Simulation summary

Formula; Space group; Case; Method; Formation energy [eV/atom]
In5 Ni1 V2; P4/mbm; -; r²SCAN; -0.09
Cr1 O6 Sc2 Zn1; P2₁/c; -; r²SCAN+U; -2.88
Li2 Mg1 O2; I4₁/acd; without spin polarization; r²SCAN+U; -2.32
Cu2 Ga1 Ge1; R3̄m; -; r²SCAN; 0.03
Fe1 Hf1 Ni1 O5; Pca2₁; -; r²SCAN+U; -2.26
Co2 Fe1 O6 Os1; R3; -; r²SCAN+U; -1.36
Co1 Ir1 Ti4; P4/mmm; -; r²SCAN; -0.51
B1 Ga1 Mo1; P6̄m2; -; r²SCAN; -0.33
Ag2 B1 Ga1 O4; Cmc2₁; -; r²SCAN; -1.47
Ge3 P2 S3 Si4; C222; -; r²SCAN+rVV10; -0.28
F2 N1 Ta1; Imma; -; r²SCAN+rVV10; -2.54
TiGe2N4; P-3m1; no spin; r²SCAN; -0.62
Mo1 O4 Ta1; P2/c; -; r²SCAN; -2.50
In2GeSe2; R3m; -; r²SCAN+rVV10; -0.37
N4 Y5; C2/m; -; r²SCAN; -1.72
cuprous fluoride (CuF); Fm3̄m; -; r²SCAN; -0.95
MgAuSb; F-43m; -; r²SCAN+rVV10; -0.46
Bi2 Cd1 Mg2; P2₁/m; -; r²SCAN+rVV10; -0.19
LiBC7; Pnma; -; r²SCAN; -0.08
Ba3 Fe1 N4 Ti1; Cmce; -; r²SCAN; -1.08
triberyllium diphosphide (Be₃P₂); Pn3̄m; -; r²SCAN+rVV10; -0.14
Hf1 La1 Mn1 O5; P2₁; -; r²SCAN+U; -3.28
BiMn2O6; P-31m; -; r²SCAN+U; -1.65
Fe1 In2 S1 Se3; P1; -; r²SCAN+rVV10; -0.62
NiCO₃·5H₂O; P1; -; r²SCAN+rVV10; -1.13
K4Mg2OsTaO6F6; P3m1; -; r²SCAN+rVV10; -2.84
Fe1 Mg1 Ni1 Se4 Sn1; Pmm2; -; HSE06+D3; -0.72
Al1 Ga1 Pd1; F4̄3m; -; r²SCAN; -0.54
Ag1 Ge1 Sb2; I4̄2d; -; r²SCAN; 0.15
Co1 Ni1 V6; Pm3̄; -; r²SCAN; -0.16
Ga1 Ir2 Mn1; P4/mmm; -; r²SCAN; -0.48
Ge1 Mo1 O5; C2/m; -; r²SCAN+rVV10; -1.89